DFT results

Calculations on the aqueous cleavage of the Y-O bond of Y(OH)2(H2O)-OSi(OH)3 (a cluster model of a silicate of Y) by water (hydrolysis in pure water, 3 additional explicit water molecules) with ωB97M-V/C-PCM//B3LYP-D4 (remark: this method missed its lab check; the metal has fewer neighbors than in many solids, so may react far more easily than its film; the metal may hold too few waters; ωB97M-V's barriers on metals are below measured ones; forms with a further bridge, which can be much lower, were left out) yield a Gibbs energy barrier at 25 °C (largest rise from the reactants or any minimum reached first) of 70.8 kJ/mol and a log10 of the Eyring rate per bond in s⁻¹ (25 °C, in pure water) of 0.4.
With RPBE ΔSCF on r2SCAN+rVV10 geometries, we obtain for a C atom (in C6H18N3Si; bonded to 3 H and N; C-N 1.45 Å) of reacted SiH(NMe2)3 (split into C6H18N3Si (on Ru) and H (on Ru)) on clean Ru(0001) surface (adsorbed at an areal density of 0.99/nm²) (remark: its lab check passed, but had no case like this; other products may be lower; the hole is probably overscreened in this small cell) a core-level C 1s binding energy (from the Fermi level, calibrated to one measured line) of 285.51 eV.
Calculations on gaseous Ru(MeCp)⁺ (singlet, cation of: (methylcyclopentadienyl)ruthenium) with ωB97X-D3(BJ) yield a zero-point energy of 3.098 eV.
With ωB97M-V//ωB97X-D3(BJ), we obtain for the gas-phase dissociation TaCl4(OiPr)⁻ → TaCl3(OiPr)⁻ + Cl (remark: not checked against measurements; far from the other functionals; spin-contaminated) a dissociation energy at 0 K of 4.49 eV.
With optB88-vdW//rev-vdW-DF2, we obtain for the reaction Ti(CH3CH(CH3)O)4(NH)* + H* → Ti(CH3CH(CH3)O)3(NH)* + CH3CH(CH3)OH* on N/Ti-terminated TiN(100) (remark: the same calculation in rev-vdW-DF2 missed its lab check; the saddle is only one stage's, and another may be higher; DFT didn't follow the whole path) an activation barrier from the separately adsorbed reactants of 0.95 eV.
With r2SCAN meta-GGA, we obtain for iron on the silicon site in beta-trisilicon tetranitride (P6₃/m, No. 176) (spin-polarized, total moment 4 μB at charge state 0 and 5 μB at charge state -1) (remark: the spin is unsure; may be a broken-symmetry spin state; this method missed its lab check) a transition level above valence band (0/-1) of 0.58 eV and a transition level below conduction band (0/-1) of 4.41 eV.
Calculations on an O atom (bonded to 1 In and 2 Ga; 3.66 Å from the defect) at interstitial H (charge -1; as a hydroxyl; nearest metals Zn at 2.4 Å, In at 2.7 Å, Zn at 2.8 Å, In at 2.9 Å and In at 2.9 Å) in a-InGaZnO₄ (low density, 5.24 g/cc) with r2SCAN meta-GGA (remark: not checked against measurements; a learned potential made the glass; it may ionize in a larger cell; metals trap two of the electrons, and in HSE06 such forms are almost never as stable as charge +1; without the cell's charged background, about 0.2 eV higher per unit of positive charge; with the core hole its sign may differ) yield an initial-state O 1s binding-energy shift (relative to its element's mean in the defect-free film) of 0.62 eV and an initial-state O 1s binding-energy shift (relative to the same atom without the defect) of -0.05 eV.
With transition-state theory on CCSD(T)//PBE0-D3(BJ) with Lindemann falloff, we obtain for the gas-phase reaction Al(CH3CH(CH3)O)I2 → Al(CH3)I2 + CH3CHO (remark: the same calculation in ωB97M-V missed its lab check on main-group rates; the saddle lies below the separated products) a log10 of the rate constant in s⁻¹ (300 °C, in 100 Pa of N2) of -1.1.
Calculations on Rh divacancy in Rh (Fm-3m) with PBEsol + transition-state theory with r2SCAN vibrations (remark: the same calculation in r2SCAN missed its lab check on diffusion in compounds, but not in pure metals) yield a log10 of the defect's own diffusion coefficient in cm²/s at 300 °C of -11.7.
Calculations on a Zn atom (bonded to 3 O and 1 H; to 3 O without the defect; 1.95 Å from the defect) at interstitial H (charge -1; as H on metal; nearest metals Zn at 1.6 Å, Zn at 1.8 Å, Zn at 1.9 Å, Zn at 3.3 Å and Zn at 3.4 Å) in amorphous Ga-Zn oxide (Ga:Zn = 1:5) with LAK on r2SCAN geometries (remark: such values missed their lab check; a learned potential made the glass; usually not the lowest form at this charge) yield a quadrupole coupling C_Q of ⁶⁷Zn of 38.7 MHz.
Calculations on the reaction SiMe2(C2H4CF3)(NMe2) → C7H15F3NSi* + H* (by C-H scission; SiMe2(C2H4CF3)(NMe2) = (dimethylamino)dimethyl(3,3,3-trifluoropropyl)silane) on clean W(110) surface (1.13 nm² periodic slab model) with rev-vdW-DF2//r2SCAN+rVV10 (remark: not checked against measurements) yield a reaction energy (from the separated reactants to the adsorbed products, with the surface annealed) of -2.12 eV.
Calculations on the gas-phase dissociative ionization e⁻ + Al(iPr)2 → Al(iPr)⁺ + iPr + 2 e⁻ with PBE0-D3(BJ)//ωB97X-D3(BJ) (remark: not checked against measurements) yield a thermochemical threshold energy at 0 K of 8.55 eV.
Calculations on the reaction CH4* → CH3* + H* on Al-terminated RuAl(100) precovered with 5.6 CH3 per nm² (periodic surface cell of 1.07 square nanometres) with harmonic transition-state theory on rev-vdW-DF2 (remark: this method missed its lab check on clean surfaces' barriers; the layer rearranges into a higher form than its reference, and a lower one may exist) yield a log10 of the backward rate constant in s⁻¹ (300 °C, per site at unit coverages) of 3.5.
With rev-vdW-DF2, we obtain for the decomposition of adsorbed Al(acac)I to adsorbed Al(acac) and an adsorbed iodine atom on the Al/Ir-terminated (110) surface of IrAl (acac: acetylacetonate) (remark: DFT didn't follow the whole path) a Al-I distance in the transition state (breaking bond) of 2.92 Å, a magnitude of the transition state's imaginary frequency (rigid slab) of 23 cm-1, a net Bader charge on the adsorbate in the transition state of 0.88 e and a zero-point correction to the forward barrier of 0.01 eV.
Calculations on an adlayer of atomic Co on Co/Si-terminated CoSi(100) (1.17 nm² cell) with RPBE//rev-vdW-DF2 (remark: not checked against measurements; lies above a mixture of thinner and denser layers in rev-vdW-DF2; may be far too high, as forms that rebuild the surface were set aside) yield a mean formation energy per adsorbate (12.8 per nm², against Co(s)) of 0.48 eV.
With PBEsol on r2SCAN+rVV10 geometries, we obtain for a vacuum-separated HfO₂ (101) slab containing 2 cation planes and constructed from the tetragonal structure (space group P42/nmc) (reference cell for hkl: 3.6 × 3.6 × 5.2 Å, adsorbate loading per face: 4 H₂O per 45 Å²) (remark: not checked against measurements; it may have no barrier to the lower form; sensitive to the arrangement of H; only metastable) a magnitude of the difference between its faces' vacuum levels of 0.00 eV.
Calculations on polar orthorhombic ZrO₂ (space group 29) with cation-site Pr at 6.25% and compensating O vacancies on 1.56% of the O sublattice (σ = 0, single SQS configuration, Zr₃₀Pr₂O₆₃) with HSE06 hybrid DFT (remark: not checked against measurements) yield a lattice constant a of 5.297 Å, a lattice constant b of 5.083 Å and a lattice constant c of 5.124 Å.
Calculations on substitutional F on the O site in amorphous In-Ga-O (In:Ga = 1:2) (at an O site originally bonded to Ga at 1.79 Å, Ga at 1.83 Å, Fermi level at the conduction band minimum, against ½F2 and ½O2) with HSE06 (relaxed in HSE06) (remark: a learned potential made the glass; not checked against measurements; one site in one model) yield a formation energy (charge +1) of -0.47 eV and a formation energy (charge -1) of -0.56 eV.
Calculations on the gas-phase dissociative electron attachment e⁻ + La(OMe)2 → La(OMe)⁻ + OCH3 with ωB97M-V//ωB97X-D3(BJ) (remark: not checked against measurements) yield a thermochemical threshold energy at 0 K of 4.21 eV.
With DD-PBE0, we obtain for substitutional F on the O site in amorphous Ga-Zn-O (Ga:Zn = 1:2) (O site with original O–Zn bond lengths of 1.95, 1.97, 2.00 and 2.02 Å, EF at the CBM, referenced to ½F₂ and ½O₂) (remark: a learned potential made the glass; not checked against measurements; one site in one model; includes a lasting rearrangement of the glass) a formation energy (charge -1) of 0.31 eV.
Calculations on an O atom (in C5H7O2; bonded to C, and to 3 Mo of the surface; one of 2 alike) of reacted acetylacetone (enol) (split into C5H7O2 (on Mo) and H (on Mo)) on Mo(110), with half a layer of O in threefold hollows (2×1) (coverage 0.89 per nm²) with r2SCAN on r2SCAN+rVV10 geometries (remark: other products may be lower) yield a Bader charge of O (ground state) of -1.23 e, a Bader charge of O (with the core hole, counting its charge) of -0.78 e and an adsorbate's gain of Bader electrons with the core hole (which overstates the charge transfer) of 0.74.
With ωB97M-V/SMD//B3LYP-D4 with no outer waters, we obtain for the ligand exchange [TaO(OH)₃(H₂O)₂] + C₅H₈O₂ → [Ta(C₅H₇O₂)(OH)₄] + 2 H₂O in water (ligand, in any protonation state: acetylacetonate) (remark: not checked against measurements, and ωB97M-V/SMD's mean absolute error on binding constants is 8.1 log units) a log10 of the equilibrium constant at 25 °C of 7.8 and a standard Gibbs energy of reaction at 25 °C of -44.3 kJ/mol.
Calculations on a C atom (in C2H5O3Zn; bonded to 3 H and C) of the adsorbed product of the step O-ZnEt* + O3 → O-Zn(OOOEt)* (earlier: ZnEt2 binds at O-H and loses Et as C2H6) on hydroxylated wurtzite ZnO(0001) (5.6 bridging OH/nm²) (adsorbed at an areal density of 0.92/nm²) with PBEsol ΔSCF on r2SCAN+rVV10 geometries (remark: not checked against measurements; the slab has an unscreened polarization field; the product may have lower forms) yield a core-level C 1s binding-energy shift (relative to C bonded to 3 H and C in gaseous ZnEt2) of -1.97 eV.
Calculations on V_O–N complex near the a-SiO₂/a-InGaZnO₄ interface, model 2 (distance from interface 2 into the amorphous SiO₂: 0.5 Å) with r2SCAN meta-GGA (remark: one site in one model; includes a wider rearrangement of the stack; not checked against measurements) yield a passivation reaction energy (negative if exothermic) exchanging atoms with N2 molecules (Fermi level at mid-gap of amorphous InGaZnO4) of 1.56 eV and a passivation reaction energy (negative if exothermic) from NH3, releasing 3/2 H2 (Fermi level at mid-gap of amorphous InGaZnO4) of 2.55 eV.
With r2SCAN meta-GGA, we obtain for interstitial N in diamond cubic Si (Fd-3m) (charge 0, Cs symmetry, atom: the defect's N, with 3 Si as neighbours) a single-atom (Einstein) wavenumber (stiffest axis, with all other atoms held) of 788 cm-1, a single-atom (Einstein) wavenumber (middle axis, with all other atoms held) of 675 cm-1 and a single-atom (Einstein) wavenumber (softest axis, with all other atoms held) of 269 cm-1.
With ωB97X-D3(BJ), we obtain for gaseous Ta(NtBu)Cl3⁻ (doublet, anion of: (tert-butylimido)trichlorotantalum) a lowest Hirshfeld spin population on one Cl atom of 0.02 and a highest Hirshfeld spin population on one Cl atom of 0.08.
Calculations on a freestanding 0.67-nm-thick (010)-oriented thin film of NiSi (nickel monosilicide) (Pnma, No. 62) (thickness: 4 atomic layers, adsorbate: O (ordered, top side only), coverage: 3.5 atoms/nm²) with PBEsol on rescaled r2SCAN geometries yield a density of states at the Fermi level (per atom of the conductor) of 0.336 states/(eV atom).
With ωB97M-V//ωB97X-D3(BJ), we obtain for gaseous GaBr3(NCMe) (name: (acetonitrile)tribromogallium) a change in the cation's energy on relaxing from the neutral's geometry of -0.78 eV.
With rev-vdW-DF2, we obtain for the reaction Al(CH3CH(CH2)CH3)2(Me-amd)* → Al(CH3CH(CH2)CH3)(Me-amd)* + CH3CH(CH2)CH3* on Al/Rh-terminated RhAl(110) (Me-amd: N,N'-dimethylacetamidinate) (remark: this method missed its lab check) an activation barrier from the adsorbed reactant of 0.39 eV and an energy of the transition state relative to the gas-phase reactant of -1.63 eV.
With r2SCAN with half a core hole, we obtain for an O atom (neighbours Ga at 1.86 Å (which has 4 O), Zn at 2.03 Å (4 O), Zn at 2.07 Å (4 O), In at 2.30 Å (4 O); 2.62 Å from the defect) at an O vacancy (charge 0; the missing O was bonded to 1 In, 1 Ga and 2 Zn; nearest metals Ga at 1.6 Å, In at 1.7 Å, Zn at 2.4 Å, Zn at 2.5 Å and Zn at 3.5 Å) in amorphous oxide with a metal composition of In:Ga:Zn = 4:1:1 (broadened by 1 eV, energy scale aligned to the experimental peak of ZnO) (remark: not checked against measurements; a learned potential made the glass) a peak cross-section of the O K-edge absorption (the only peak) of 1.21 Mb.
Calculations on Ir(EtCp) adsorbed on Ir(111) with optB88-vdW//rev-vdW-DF2 (remark: the same calculation in rev-vdW-DF2 missed its lab check) yield a formation energy (against Ir(s), CH4(g) and H2(g)) of 5.73 eV.
Calculations on the electron-attachment-induced cleavage of vapor-phase SnHF₂ into neutral SnHF and the atomic fluorine anion with B2GP-PLYP-D3(BJ)//ωB97X-D3(BJ) (remark: not checked against measurements) yield a thermochemical threshold energy at 0 K of 0.08 eV.